SnZrS2Se2, two-dimensional structure, +1% biaxial strain in its plane by DFT-PBE -> electron affinity (EA) 6.2 eV
ZnCdBr4, two-dimensional structure by PBE+U -> electron affinity (EA) 3.5 eV
Bi2Sb4Se3Te6, two-dimensional structure, +4% biaxial strain in its plane by DFT (r2SCAN) -> electron affinity (EA) 5.0 eV
hafnium diselenide, two-dimensional structure, +1% biaxial strain in its plane by r²SCAN+SOC -> electron affinity (EA) 5.5 eV
indium monosulfide, two-dimensional structure, +1.6% biaxial strain in its plane by PBE+D3 -> electron affinity (EA) 4.6 eV
SnHgCl4, two-dimensional structure by DFT (r2SCAN) -> electron affinity (EA) 5.0 eV
ZnH2O2, two-dimensional structure by DFT-PBE -> electron affinity (EA) 1.7 eV
nickel dichloride, two-dimensional structure by HSEsol -> electron affinity (EA) 4.1 eV
MoTe2, sheet by hybrid DFT (HSE06) -> electron affinity (EA) 3.5 eV
Mo2W2S5Se3, two-dimensional structure by DFT (r2SCAN) (remark: doubtful) -> electron affinity (EA) 3.8 eV
germanium monotelluride, two-dimensional structure, +1.5% biaxial strain in its plane by RPBE -> electron affinity (EA) 3.4 eV
PtSnZr2S8, two-dimensional structure, on the lattice of Zr2SnPtSe8 by DFT (LDA) -> electron affinity (EA) 5.8 eV
W2MoS3Se3, sheet, +1.2% uniaxial strain in its plane, at right angles to a shortest lattice vector by BLYP (remark: doubtful) -> electron affinity (EA) 3.6 eV
Ti4SeS7, two-dimensional structure, +1.5% uniaxial strain along a shortest lattice vector by DFT-PBE (remark: doubtful: the cells may differ in a second way, such as a distortion that only some of them made, so their differences needn't come from the stated change) -> electron affinity (EA) 5.6 eV
Sn2SbPCl2, two-dimensional structure by r²SCAN+SOC (remark: doubtful) -> electron affinity (EA) 4.3 eV
ZnGeSe2, two-dimensional structure, on the lattice of CdGeSe2 by DFT-PBEsol (remark: doubtful) -> electron affinity (EA) 5.3 eV
HfS2, sheet, +1% uniaxial strain along a shortest lattice vector by DFT-PBE -> electron affinity (EA) 5.1 eV
Bi2Te2S, two-dimensional structure, +1% biaxial strain in its plane by DFT-PBE -> electron affinity (EA) 4.7 eV
MoSeTe, sheet by hybrid DFT (HSE06) (remark: doubtful: the step to a band edge, which was taken from another method's bands, may not hold here) -> electron affinity (EA) 4.0 eV
ZnAl2S4, sheet by rev-vdW-DF2 -> electron affinity (EA) 3.5 eV
Sn2SSe3, sheet by SCAN (remark: doubtful) -> electron affinity (EA) 5.5 eV
MoWSe4, two-dimensional structure, -2.4% biaxial strain in its plane by DFT-PBEsol -> electron affinity (EA) 3.7 eV
PbMgO2, two-dimensional structure, +1.5% biaxial strain in its plane by DFT-PBEsol (remark: doubtful) -> electron affinity (EA) 1.9 eV
Pb3ZrS8, two-dimensional structure, on the lattice of ZrSn3S8 by DFT-PBE -> electron affinity (EA) 6.4 eV